Computed values

* ScZr6Co2 [Immm]: r2SCAN meta-GGA E_form 0.0 eV atom⁻¹
* 2H-tungsten diselenide, complex of a vacancy on the selenium sublattice and a niobium dopant on a tungsten site: HSE06 hybrid DFT (remark: shallow levels aren't counted) equilibrium charge state over the whole gap -1 e
* Na14Cd2O9 [P-3], vacancy on the oxygen sublattice, lattice site 1a (0 0 0), growth environment most favourable for its incorporation: r2SCAN with HSE06 band edges (remark: further charges may be stable) defect formation energy at mid-gap 0.78 eV
* Sr2ScGaO5 [Ima2], vacancy on the scandium sublattice, at the allowed chemical potentials that minimize its formation energy: r2SCAN with HSE06 band edges defect formation energy at mid-gap 1.98 eV
* ZrTi7N8 [Fm-3m], dilute O solute on N's site: r2SCAN meta-GGA enthalpy of solution at saturation 0.44 eV, change in volume on solute incorporation 1.2 Å³ per solute atom
* fcc cesium, (110) surface plane, terminated by a half-occupied layer of Cs over Cs: r2SCAN meta-GGA WF 2.0 eV [measured: Cs (bcc, Im-3m): work function = 2.18 eV (single crystal, (110) face)]
* MgSn5Te6 [C2/m], (010) surface plane, terminated by Sn2Te2 over MgSnTe2, from the bulk band edges: HSE06 hybrid DFT valence band maximum below the vacuum level 4.5 eV
* TbPt2Sn [P6_3/mmc], (10-13) surface plane, terminated by TbPt2 over Sn: r2SCAN meta-GGA WF 3.8 eV
* wolframite-type manganese molybdate [P2/c], (010) surface plane, terminated by 2 O over Mn, from the bulk band edges: HSE06 hybrid DFT conduction band minimum below the vacuum level 4.0 eV
* CaAl2Si2-type BaCd2As2, vacancy on the cadmium sublattice, at the allowed chemical potentials that minimize its formation energy: r2SCAN+rVV10 with HSE06 band edges formation energy at the VBM for charge state +2 2.26 eV, formation energy at the VBM for charge state 0 1.94 eV, formation energy at the VBM for charge state -1 1.95 eV, formation energy at the VBM for charge state -2 2.00 eV
* Fe14CoGe [Cmmm], (111) surface plane, terminated by Fe7Co over Fe7Ge: r2SCAN meta-GGA WF 4.9 eV
* MgSiP2 [Pna21], Al on Mg's site: r2SCAN with HSE06 band edges (+/0) thermodynamic transition level above the valence band edge 2.27 eV, (+/0) thermodynamic transition level below the conduction band edge 0.27 eV